First-principles data

Within WC, the (110) surface of Mn2NiAl3 in P4/mmm (7.8 Å film) is found to have a computed band gap of 0.00 eV.

Measurements on bulk Po (β, simple rhombohedral, R-3m) find a band gap of 0 eV (metallic, no gap). Within HSE12, rhombohedral polonium (112̄0) (slab thickness = 11.9 Å) is found to have a computed band gap of 0.00 eV.